First-principles data

Crystal  System  Theory  Remark  Result
amorphous Al2O3 with 7.2 OH per nm²  Cl atom (in CH3Cl2Si; bonded to Si; one of 2 alike) of reacted SiMeCl3 (split into CH3Cl2Si (on O) and Cl (with no bond to the surface)), coverage 0.90 per nm²  r2SCAN ΔSCF on r2SCAN+rVV10 geometries  its lab check passed, but had no case like this; one small patch, and a learned potential made the glass; the surface is metastable, as it has a lower form; other products may be lower  Cl 2p3/2 binding energy (referenced to the vacuum level of the adsorbate-free surface, calibrated to one measured line) 205.05 eV
bare NiSi(010), in the setting Pnma, whose b is the shortest axis  Cl atom (bonded to Si of the surface) of reacted SiMe3Cl (split into C3H9Si (on Si) and Cl (on Si)), coverage 0.89 per nm²  PBEsol ΔSCF on r2SCAN+rVV10 geometries  its lab check passed, but had no case like this; the thin slab distorts; the surface is metastable, as it has a lower form; other products may be lower  Cl 2p3/2 BE (vs. EF, one-point calibration to experiment) 198.70 eV
bare Mo(110)  Cl atom (in Cl4W; bonded to W, and to 2 Mo of the surface) of the adsorbed product of the step WCl5 → WCl4* + Cl*, coverage 0.89 per nm²  RPBE ΔSCF on r2SCAN+rVV10 geometries  its lab check passed, but had no case like this; the product may have lower forms  Cl 2p3/2 BE (vs. EF, one-point calibration to experiment) 199.25 eV
α-cristobalite SiO2(101) slab terminated by 2.4 Me3SiO and 2.4 OH groups per nm² of surface  Cl atom (bonded to C of the surface; accepting an H bond from O) of reacted Cl2 (split into CH3Cl (with CH3 from the slab, with no bond to the surface) and Cl (on Si)), adsorbed at a surface density of 0.61 × 10¹⁴ per cm²  r2SCAN ΔSCF on r2SCAN+rVV10 geometries  its lab check passed, but had no case like this; one of several forms of this termination; other products may be lower  Cl 2p3/2 binding energy (referenced to the vacuum level of the adsorbate-free surface, calibrated to one measured line) 205.11 eV
(2×2)-O/Ru(0001) (0.25 ML, hcp hollow)  Cl atom (bonded to Si, and to Ru of the surface; Cl-Si 2.39 Å, Cl-surface Ru 2.41 Å; one of 2 alike) of intact adsorbed Si2Cl6, adsorbed at a surface density of 0.99 × 10¹⁴ per cm²  PBEsol ΔSCF on r2SCAN+rVV10 geometries  its lab check passed, but had no case like this; at best metastable, as a reacted form is lower  Cl 2p3/2 BE (vs. EF, one-point calibration to experiment) 198.36 eV
Si(100)-(2×1) with every dimer capped by one NH2 and one H, the NH2 groups aligned on one side of the row  Cl atom (bonded to Si; one of 2 alike) of intact adsorbed SiHCl3, adsorbed at a surface density of 0.85 × 10¹⁴ per cm²  PBEsol ΔSCF on r2SCAN+rVV10 geometries  its lab check passed, but had no case like this  Cl 2p3/2 binding energy (referenced to the vacuum level of the adsorbate-free surface, calibrated to one measured line) 203.77 eV
clean m-HfO2(-111)  Cl atom (bonded to Si; Cl-Si 2.12 Å) of intact adsorbed SiCl4, adsorbed at a surface density of 0.76 × 10¹⁴ per cm²  HSE06 ΔSCF on r2SCAN+rVV10 geometries  its lab check passed, but had no case like this; at best metastable, as a reacted form is lower  Cl 2p3/2 binding energy (referenced to the vacuum level of the adsorbate-free surface, calibrated to one measured line) 203.78 eV
adsorbate-free Ir(111)  Cl atom (bonded to 3 Ir of the surface) of adsorbed atomic Cl, adsorbed at a surface density of 0.98 × 10¹⁴ per cm²  r2SCAN ΔSCF on r2SCAN+rVV10 geometries  -  Cl 2p3/2 BE (vs. EF, one-point calibration to experiment) 198.83 eV